Computed values

Within r2SCAN, Ta4SbC2As (P-6m2) is found to have a resistivity ρ at 300 K of 38 μΩ cm.
Within r2SCAN, CaLu2Ru (P4/mmm) (on the lattice of CaY2Ru) is found to have a resistivity ρ at 300 K of 10 μΩ cm.
Within PBEsol, BaPdGaSi2 (I4mm, #107) is found to have a resistivity ρ at 300 K of 29 μΩ cm.
V6CN5 (Amm2) (on the lattice of Ta6CN5) was studied in r2SCAN, where its resistivity ρ at 300 K equals 49 μΩ cm.
Within PBEsol, Ta2Nb3HfC6 (P3m1, #156) is found to have a resistivity ρ at 300 K of 24 μΩ cm.
ScTiNi4Al2 (P4/mmm) was studied in r2SCAN, where its resistivity ρ at 300 K equals 27 μΩ cm.
Within PBEsol, Mg3Pd4Al2 (P-3m1, #164) is found to have a resistivity ρ at 300 K of 9 μΩ cm.
ZrTi2Ru (P4/mmm, #123) was studied in PBEsol, where its resistivity ρ at 300 K equals 23 μΩ cm.